Computed values

Compound, Space group, System, Method, Remark, Surface energy σ [J m⁻²]
PbCa₄Te₅, I4/mmm, "(110) slab, 9.5 Å film", HSE06 hybrid DFT, -, 0.30
CuAu₂, I4/mmm, "(001) slab, 11.0 Å film", HSE06 hybrid DFT, doubtful: it includes the strain energy of another functional's geometry, 0.77
Mo2Rh2Pt5, C2/m, "(100) surface, 8.2 Å film", PET-OMat-S (machine-learned potential), -, 2.05
BeZnTe2, I-42d, "(110) surface, 8.3 Å film", PET-OMAD-S+D3(BJ) (machine-learned potential), -, 0.68
Ga₂Ti₂Mg, P4/mbm, "(100) slab, 3.5 Å film", r2SCAN-L, doubtful: it includes the strain energy of another functional's geometry, 1.65
AlRu₄Ta₃, P4/mmm, "(110) slab, 10.8 Å film", DFT (PBEsol), -, 2.53
PtScGe, Pnma, "(001) slab, 11.1 Å film", r2SCAN+SOC, doubtful: it includes the strain energy of another functional's geometry, 1.80
BiScS₃, P2₁/m, "(100) slab, 6.1 Å film", r2SCAN meta-GGA, -, 0.38
Nb₂TaGe₂, P4/mbm, "(100) slab, 3.4 Å film", HSEsol, doubtful: it includes the strain energy of another functional's geometry, 2.76
GaPd₂La, R3̄m, "(101̄0) slab, 7.6 Å film", r2SCAN meta-GGA, -, 1.25
VSnO2, R-3m, "(11-20) surface, 4.6 Å film", CHGNet 0.3.0 (machine-learned potential), -, 0.72
CdPb₄Te₅, C2/m, "(100) slab, 15.4 Å film", DFT (PBEsol), -, 0.44
MnCu₄Se₄, I4̄2m, "(001) slab, 22.2 Å film", r2SCAN meta-GGA, -, 0.65
AgNa₄I₅, R3̄m, "(112̄0) slab, 4.5 Å film", HSE12, doubtful: it includes the strain energy of another functional's geometry, 0.14
Al₅NiRh₆, Cmmm, "(010) slab, 12.6 Å film", r2SCAN meta-GGA, doubtful: it includes the strain energy of another functional's geometry, 2.16
In₃CuAg₃, P6₃/mmc, "(0001) slab, 11.2 Å film", HSE06 hybrid DFT, doubtful: it includes the strain energy of another functional's geometry, 0.70
La₅NS₄, R3̄m, "(112̄0) slab, 4.0 Å film", r2SCAN meta-GGA, -, 1.01
TaZr₃N₂, Cmcm, "(010) slab, 11.0 Å film", DFT (PBEsol), -, 2.40
Ir₄FeRu₄, I4/mmm, "(100) slab, 8.0 Å film", DFT (PBEsol), -, 3.43
Ba2SiO4, P21/m, "(010) surface, 11.4 Å film", DFT (PBEsol), -, 0.57
CoGe, Pnma, "(100) surface, 5.4 Å film", PBEsol+SOC, doubtful: it includes the strain energy of another functional's geometry, 2.55
Al₈In, I4/mmm, "(100) slab, 4.4 Å film", SevenNet-0 (machine-learned potential), -, 0.73
KN3, R-3m, "(11-20) surface, 4.1 Å film", SCAN+rVV10, doubtful: it includes the strain energy of another functional's geometry, 0.20
WBaN₃, C2/m, "(010) slab, 7.7 Å film", HSE06 hybrid DFT, -, 0.66